Calculated properties

Within transition-state theory on RPBE//r2SCAN+rVV10, the ligand transfer F* + Hhfac → hfac* + HF, which hands hfac to the added Al atom (originally bonded to 5 F) on α-AlF3(01-12) with an added AlF3 monomer (1.92 nm^2 surface supercell) (remark: r2SCAN+rVV10 missed its lab check on barriers; a higher saddle may lie on the way; a lower path may exist; the barrier may be largely the molecule's release from another site) is found to have a log10 of the first-order rate constant in s⁻¹ for reaction of the adsorbed reactant at 150 °C of -11.9, a log10 of the first-order rate constant in s⁻¹ for reaction of the adsorbed reactant at 250 °C of -7.2 and a log10 of the first-order rate constant in s⁻¹ for reaction of the adsorbed reactant at 350 °C of -4.0.

Si2H6* → SiH3SiH2* + H* on Ni/Si-terminated NiSi(111) with 1.9 Me-amd per nm² (1.54 nm² cell, Me-amd: N,N'-dimethylacetamidinate) was studied in optB88-vdW//rev-vdW-DF2 (remark: the same calculation in rev-vdW-DF2 missed its lab check on clean surfaces' barriers; an adsorbed state may be short-lived; the layer rearranges into a higher form than its reference, and a lower one may exist; the search may have missed a lower arrangement of the layer; getting through the layer probably has a higher barrier), where its reaction barrier measured from the adsorbed reactant equals 0.45 eV.

An O atom (bonded to 2 In and 2 Zn at 2.00 to 2.23 Å) in amorphous In-Zn oxide (In:Zn = 1:5) (defect-free, quenched sample 5) was studied in LAK on r2SCAN geometries (remark: such values missed their lab check; a learned potential made the glass), where its C_Q(¹⁷O) equals -2.50 MHz.

Within r2SCAN on r2SCAN+rVV10 geometries, an O atom (bonded to C, and to Cu of the surface; accepting an H bond from O) of intact adsorbed acetylacetone (enol) on clean Cu2O(111) surface (adsorbate coverage of 0.81 per nm²) (remark: another termination may be more stable; the surface is metastable, as it has a lower form; includes a rearrangement of the slab) is found to have a ground-state q_Bader(O) of -1.20 e.

A surface Si atom (bonded to 3 Si, and to N of the adsorbate; 0.5 Å below the adsorbate-free surface's top heavy atom) beside intact adsorbed EtNH2 on adsorbate-free Si(100) with buckled Si-Si dimers in a p(2×2) arrangement (adsorbate coverage of 0.85 per nm²) was studied in r2SCAN+rVV10, where its min. Si-Si bond distance equals 2.36 Å, its longest Si–Si bond length equals 2.41 Å and its d(Si–N_ads) equals 1.93 Å.

The V_Ge–Hf_Ge complex in alpha-quartz germanium dioxide (P3121, no. 152) (charge 0, atom: O with 2 O at 1.41 to 1.50 Å and 1 Hf at 2.74 Å, part of the defect) was studied in r2SCAN ΔSCF (remark: such values missed their lab check), where its O 1s core-electron binding energy shift (ΔCEBE) relative to the pristine lattice equals 3.70 eV, its initial-state component of the oxygen 1s XPS chemical shift, referenced to the defect-free host equals 3.87 eV and its final-state relaxation contribution to the O 1s BE shift from the perfect-lattice value equals -0.17 eV.

the gas-phase oxidative addition of HF to Ru(C6H6) to form RuH(C6H6)F was studied in transition-state theory with Eckart tunneling on CCSD(T)//ωB97X-D3(BJ) (ωB97X-V for some structures) (remark: the same calculation in ωB97M-V missed its lab check on rates; needs a change of spin, so may be far slower; may be far slower at low pressure; a path in another spin may be far faster; its basis overbinds saddles with such heavy atoms, so the barrier is probably too low), where its log10 k (k in cm³ molecule⁻¹ s⁻¹, 100 °C, triplet path, high-pressure limit) equals -15.8, its log10 k (k in cm³ molecule⁻¹ s⁻¹, 200 °C, triplet path, high-pressure limit) equals -14.8, its log10 k (k in cm³ molecule⁻¹ s⁻¹, 300 °C, triplet path, high-pressure limit) equals -14.1 and its log10 k (k in cm³ molecule⁻¹ s⁻¹, 400 °C, triplet path, high-pressure limit) equals -13.6.

4H-SiC (P63mc) with V on 2.78% of the Si sites (1.3×10²¹ cm⁻³) (periodic array of neutral dopants, site beside 4 C (quasi-cubic), at the undoped r2SCAN lattice, site symmetry m, no spin-orbit coupling) was studied in TASK on r2SCAN geometries (remark: not checked against measurements; another form is close in energy, and other methods may prefer it), where its majority-channel V d-level centroid in the conduction band, E − E_VBM equals 3.04 eV, its low-energy edge of the majority-spin vanadium d level in the conduction band, referenced to the valence band top equals 2.65 eV, its upper band edge of the majority-channel V d states in the conduction band relative to the VBM equals 3.43 eV, its fractional occupation of the majority-spin V d level in the CB equals 0.0 % and its V weight of the majority-spin V d level in the conduction band equals 57 %.

Within PBEsol on rescaled r2SCAN geometries, the bound Cl–vacancy pair, with the vacancy on the Pd site, in palladium silicide (Pd2Si) (P-62m, no. 189) (lowest of the inequivalent Pd sites, Cl with 6 Pd and 5 Si neighbours, host Si displaced from lattice sites, vacancy formation included, Cl referenced to Cl2 gas, removed Pd to the pure element) (remark: not checked against measurements) is found to have a heat of solution without zero-point correction of 2.74 eV and a solution energy E_sol with r²SCAN ZPE of 2.75 eV.

Within rev-vdW-DF2, the band of the umbrella of CH3 bonded to N (one mode per cell) at the reacting site before the step O-Hf(C5H5)(NMe2)(OH)* + H2O → O-Hf(C5H5)(OH)2* + HNMe2 (earlier: HfCp(NMe2)3 binds at O-H and loses NMe2 as HNMe2, then H2O replaces the grafted group's NMe2 with OH, releasing HNMe2) on alpha-cristobalite SiO2 (101) surface carrying 4.9 × 10¹⁴ single silanols/cm² (supercell cross-section 1.6 nm²) (remark: such values missed their lab check in r2SCAN+rVV10) is found to have a harmonic vibrational wavenumber ν̃ of 1394 cm⁻¹.

Hg_Sn in rutile tin dioxide (charge +1, spin 1/2, about C2h symmetry, nucleus: Sn with 6 O at 2.03 to 2.07 Å, 2.04 Å from the atom with the most spin, mean of 2 alike) was studied in DFT-HSE06, where its Voronoi spin population of the atom equals -0.001 electrons, its net s-electron spin within the atom's projector augmented-wave sphere equals -0.003 electrons, its Np↑ − Np↓ in the atom's PAW sphere equals -0.002 electrons, its d-orbital spin population in the atom's PAW sphere equals 0.004 electrons and its f-electron spin density integrated over the atomic PAW sphere equals 0.001 electrons.

Within transition-state theory with Eckart tunneling on ωB97M-V//ωB97X-D3(BJ), the gas-phase reaction Nb((CH3)3CN)(N(CH3)2)3 + N2H4 → Nb((CH3)3CNH)(N(CH3)2)3(NH2NH) (remark: not checked against measurements; may be far slower at low pressure) is found to have a high-pressure-limit log₁₀(reaction efficiency per collision) at 100 °C of -15.1, a high-pressure-limit log₁₀(reaction efficiency per collision) at 200 °C of -13.2, a high-pressure-limit log₁₀(reaction efficiency per collision) at 300 °C of -11.9 and a high-pressure-limit log₁₀(reaction efficiency per collision) at 400 °C of -10.9.